DFT results

| formula | space group | method | result |
|---|---|---|---|
| orthorhombic Ag1 Ba1 S1 Sc1 Se2 | Cmcm, orthorhombic | DFT-r2SCAN | electron DOS mass m_de 0.93 m₀; N_c at room temperature 2.3e+19 cm⁻³; splitting between the lowest and second-lowest conduction bands 0.13 eV; m_h* 0.64 m₀; m_h* (DOS) 0.70 m₀; N_v at room temperature 1.5e+19 cm⁻³ |
| Sc3RhZn2 | Cmmm | DFT-r2SCAN | 3d-projected electron count per Sc site in the occupied bands 2.0; DOS-weighted average of E − E_F over occupied Sc 3d states -1.90 eV; 4d-projected electron count per Rh site in the occupied bands 8.4; DOS-weighted average of E − E_F over occupied Rh 4d states -2.78 eV; 3d-projected electron count per Zn site in the occupied bands 9.9; DOS-weighted average of E − E_F over occupied Zn 3d states -7.32 eV |